Calculated properties

gaseous ZrCl(NEtMe), name: chloro(ethylmethylamido)zirconium; ωB97M-V//ωB97X-D3(BJ) (remark: not checked against measurements; a ground state's spin is unsure); electron affinity (adiabatic) 0.89 eV
diamond cubic Si [No. 227], substitutional Pt, charge -1, spin 1/2, about C1 symmetry, nucleus: Pt with 4 Si at 2.31 to 2.34 Å, part of the defect and with the most spin; HSE06 hybrid DFT (remark: not the lowest state that a search found; the ground state is unsure); local spin population from Voronoi analysis 0.237 electrons; Ns↑ − Ns↓ in the atom's PAW sphere -0.001 electrons; integrated p spin density inside the atomic PAW sphere 0.026 electrons; integrated d spin density inside the atomic PAW sphere 0.080 electrons
a-SiO2 in the dried state (surface concentration of free OH: 1.4/nm²) with Si sites that are strained and exposed, reaction O-H* + HfCl4 → O-HfCl3* + HCl at a full inhibitor layer of butanethiol (bound by BuSH → C4H9S* + H*; 0.7 per nm²), 1.45 nm² cell; r2SCAN+rVV10 (remark: one patch of a glass that a learned potential made; the slab has a lower form); QTAIM charge of the reacting O atom at the transition state -1.47 e; QTAIM charge of the reacting H atom at the transition state 0.50 e; QTAIM charge of the reacting Hf atom at the transition state 2.48 e; QTAIM charge of the reacting Cl atom at the transition state -0.53 e
gas-phase dissociation AsH2(NEtMe)⁺ → AsH(NEtMe) + H⁺; ωB97M-V//ωB97X-D3(BJ) (remark: not checked against measurements; the ion is at best metastable); D(0 K) 8.61 eV
cyclo[CH2CH2CH2CHCHCH] adsorbed on Al-terminated RuAl(100); optB88-vdW//rev-vdW-DF2 (remark: the same calculation in rev-vdW-DF2 missed its lab check); formation energy w.r.t. CH4(g) + H2(g) 4.41 eV
CH2NC(ads) → CH2(ads) + CN(ads) on IrSi(011) with Si termination, axes b < a < c; r2SCAN+rVV10//rev-vdW-DF2 (remark: not checked against measurements); ΔE_rxn (species adsorbed separately) 0.05 eV
gas-phase reaction CH3CH2SH + SiCl(OSiH3)3 → HCl + Si(OSiH3)3(SCH2CH3), second reactant: a molecular model of a chloride; surface modeled: silica; ωB97M-V//ωB97X-D3(BJ) (remark: not checked against measurements); activation enthalpy at 298 K relative to the separated reactants on the singlet surface 101.1 kJ mol⁻¹
amorphous InGaZnO4 (a-InGaZnO4), In atom (bonded to 6 O; 3.40 Å from the defect) at interstitial H (charge -1; as H on metal; nearest metals Ga at 1.6 Å, Ga at 2.6 Å, In at 2.7 Å, Zn at 2.9 Å and Ga at 3.0 Å); r2SCAN meta-GGA (remark: not checked against measurements; a learned potential made the glass; usually not the lowest form at this charge; without the cell's charged background, about 0.2 eV higher per unit of positive charge; with the core hole its sign may differ); In 1s XPS binding energy shift (initial-state approximation) referenced to the mean of all In sites in the defect-free film -0.16 eV; In 1s BE shift (initial state only, same atom, defective minus pristine) -0.10 eV
Al/Ni-terminated NiAl(110) with adsorbed CH3N(CH3)CCH2; RPBE//rev-vdW-DF2 (remark: the same calculation in rev-vdW-DF2 missed its lab check); formation energy relative to CH4(g), NH3(g) and H2(g) 5.79 eV
clean ruthenium (0001) surface, reaction [C3H7O]* + Hf(NMe2)4 → NMe2* + [C3H7O]Hf(NMe2)3 (Hf(NMe2)4 = tetrakis(dimethylamido)hafnium) at a full inhibitor layer of isopropanol (bound by iPrOH → C3H7O* + ½ H2; 3.8 per nm²), less one molecule per cell,, 1.57 nm² cell; optB88-vdW//r2SCAN+rVV10 (remark: not checked against measurements); energy change of reaction from isolated reactants to adsorbed products -0.49 eV; reaction energy between isolated reactants and isolated products 0.04 eV
threefold-coordinated Si with back bonds to one Ge, one O and one Si near the interface of HfO2/SiO2 on Si-strained Si0.75Ge0.25(001), 0.6 Å into the Si0.75Ge0.25 from interface 1, the upper (001) face of Si0.75Ge0.25 against SiO2, total charge 0, reaction: Si-F + H2O → Si-OH + HF; HISS (remark: one path at one site in one model; the molecule starts bonded to another atom; not checked against measurements); ΔE_rxn 1.96 eV
hexagonal WC; r2SCAN+rVV10//rev-vdW-DF2 (remark: not checked against measurements); ΔGf(200 °C), harmonic approximation -0.212 eV atom⁻¹; ΔGf(300 °C), harmonic approximation -0.210 eV atom⁻¹; ΔGf(400 °C), harmonic approximation -0.208 eV atom⁻¹